Calculated properties

When thermal ALD of Ir on Ir(100) from Ir(cod)Cp, then NH3 (doses: 10 Pa for 2 s then 100 Pa for 10 s, with 5 s purges, cod: 1,5-cyclooctadiene) is calculated with a mean-field microkinetic model on r2SCAN+rVV10//rev-vdW-DF2 (worse than guessing on published processes) (remark: this model missed its lab check; the model has no sink for the precursor's carbon, so any that stays limits growth; no growth of Ir, with solid C favoured; that may be false, as this functional puts deposition too far uphill), the net number of Ir atoms deposited per unit area per cycle at 100 °C is 0.00 atoms/nm², the net number of Ir atoms deposited per unit area per cycle at 200 °C is 0.00 atoms/nm² and the net number of Ir atoms deposited per unit area per cycle at 300 °C is 0.00 atoms/nm².